Simulation summary

Calculations on BaIrPtO6 in P312 with DFT (PBEsol) (remark: doubtful) yield an elastic modulus C44 of 31.19 GPa, a Poisson's ratio ν_H in the Hill approximation of 0.347, a v_L (polycrystal) of 4.207 km s⁻¹, an aggregate shear-wave velocity V_S of 2.038 km s⁻¹ and a Θ_D (elastic) of 276.8 K.
With MACE-MPA-0+D3(BJ) (machine-learned potential), we obtain for trigonal In2Ga4P3Sb3 in P3m1 an elastic modulus C44 of 21.80 GPa, a Poisson's ratio ν_H in the Hill approximation of 0.320 and a H_V (empirical estimate) of 3.590 GPa.
Calculations on Mn substituting for Ge in ZrGeO4 in I41/a (12.5% Mn) with HSE06 hybrid DFT yield a unit-cell parameter a of 4.865 Å, a c-axis length of 10.53 Å, a mean dopant–neighbour distance over the 4 closest atoms of 1.802 Å and a relative change in volume per atom of -0.084 %.
With HSE06 hybrid DFT, we obtain for a (11-20)-oriented rhombohedral LiSn3BiTe5 surface in R3m (4.4 Å slab) a calculated VBM–CBM gap of 1.56 eV.
With DFT (PBEsol), we obtain for Sc3AgIn2 in P-3m1 an elastic modulus C33 of 159.7 GPa, an elastic modulus C44 of 26.63 GPa, a Poisson's ratio ν_H in the Hill approximation of 0.341, a v_L (polycrystal) of 4.366 km s⁻¹, an aggregate shear-wave velocity V_S of 2.143 km s⁻¹ and a Θ_D (elastic) of 259.7 K.
With SevenNet-l3i5 (machine-learned potential), we obtain for a neutral vacant N site in orthorhombic K2CuPbN6O12 in Fmmm (supercell size: 44 atoms, reference: pure elements) a defect formation enthalpy ΔH_f of 1.27 eV.
With DFT (PBEsol), we obtain for trigonal TiCoGe in P31m a unit-cell parameter a of 6.085 Å and a c-axis length of 3.722 Å.
Calculations on monoclinic Ga5AlNP5 in Pm with HSE06 hybrid DFT yield a calculated largest gap near E_F of 1.051 eV and a calculated energy of the lowest unoccupied state relative to the highest occupied state of 1.051 eV.
With HSE06 hybrid DFT, we obtain for the (11-20) surface of PbCdSnS3 in P3m1 (6.0 Å film) a calculated direct band gap of 1.159 eV.
Calculations on a neutral Pt vacancy (13-fold site) in Pt2PdGe in Fmmm (32-atom cell) with r²SCAN+SOC yield a N(E) within ~0.4 eV of E_F of 0.366 states/eV per atom.
With N12, we obtain for Te at the Br position (site 4 of 5) in triclinic Y6NiBr10 in P-1 (substituted fraction x = 1/20) a calculated energy of the lowest unoccupied state relative to the highest occupied state of 0.040 eV.
Calculations on Fe5Si in P2/m with r2SCAN meta-GGA yield a N(E) within ~0.4 eV of E_F of 0.649 states/eV per atom, a spin polarization near E_F of -29.51 % and a largest single-site spin moment (m_max) of 2.597 Bohr magnetons.
With HSE06 hybrid DFT, we obtain for Ti3Co2Al3 in P-62m a calculated VBM–CBM gap of 0.00 eV.
With HSE06+D3(BJ), we obtain for a neutral vacant Se site (site 2 of 6) in monoclinic ordered HfSe1.5Te0.5 in Cm (supercell size: 36 atoms, reference: pure elements) (remark: doubtful: it includes the strain energy of another functional's geometry) a defect formation enthalpy ΔH_f of 4.40 eV.
With rigid-ion Morse (force field), we obtain for the (10-10) surface of MgZn2O3 in P-3m1 (10.4 Å film) a surface energy γ of 2.81 J/m².
With r2SCAN meta-GGA, we obtain for neutral antisite Ag on the Sc sublattice (4-fold site) in hexagonal Sc6AgTe2 in P-62m (supercell of 27 atoms) a N(E) within ~0.4 eV of E_F of 0.939 states/eV per atom.
Calculations on N at the O position (6-fold site) in trigonal actinium(III) oxide in P-3m1 (substituted fraction x = 1/27) with r²SCAN+D3(BJ)-ATM yield a calculated energy of the lowest unoccupied state relative to the highest occupied state of 1.218 eV.
With HSE06 hybrid DFT, we obtain for Te substituting for Cl (site 2 of 2) in Fr2AsCl5 in I4mm (1 in 20) a calculated largest gap near E_F of 2.218 eV, a calculated energy of the lowest unoccupied state relative to the highest occupied state of 1.452 eV, a total spin moment per cell of 1 Bohr magnetons and a largest single-site spin moment (m_max) of 0.497 Bohr magnetons.
Calculations on a (110)-oriented orthorhombic MgCoAs surface in Pnma (5.0 Å slab) with HSE06 hybrid DFT (remark: doubtful: it includes the strain energy of another functional's geometry) yield a surface energy γ of 0.48 J/m².
With DFT (PBEsol), we obtain for the (100) surface of Au3Ge2 in P-1 (19.5 Å film) an average nearest-neighbor distance ⟨d_NN⟩ of 2.569 Å, a film thickness t from the outermost nuclear positions of 18.16 Å and a min. internuclear distance of 2.509 Å.
With r²SCAN+SOC, we obtain for Br at the Se position in a sheet of PtSSe (substituted fraction x = 1/12) (remark: doubtful: it includes the strain energy of another functional's geometry) a ΔE_sub of 1.03 eV.
Calculations on cubic ErTl in Pm-3m with r2SCAN meta-GGA yield a N(E) within ~0.4 eV of E_F of 2.457 states/eV per atom, a spin polarization near E_F of -75.97 % and a largest single-site spin moment (m_max) of 2.768 Bohr magnetons.
With DFT-LDA, we obtain for I substituting for S (site 4 of 4) in V2TaMoS8 in P-6m2 (1 in 24) (remark: doubtful: it includes the strain energy of another functional's geometry) a ΔE_sub of 0.52 eV.
With DFT (PBEsol), we obtain for a neutral Pt vacancy (site 1 of 3) in Sr2Pt4PdGa3 in P-4m2 (30-atom cell, from the pure elements) a defect formation enthalpy ΔH_f of 1.92 eV.